PBEsol ΔSCF on r2SCAN+rVV10 geometries gives a surface Zr atom (bonded to 6 O, and to N of the adsorbate; 1.0 Å below the adsorbate-free surface's top heavy atom) beside the adsorbed product of the step O-H* + ZrCp(NMe2)3 → O-Zr(C5H5)(NMe2)2* + HNMe2 on surface-hydroxylated m-ZrO2(001) (7.5 OH_br/nm²) (coverage 0.93 per nm²) (remark: its lab check passed, but had no case like this; the product may have lower forms; less sure for a transition metal in a compound) a XPS chemical shift of Zr 3d5/2 from the substrate component of -0.09 eV.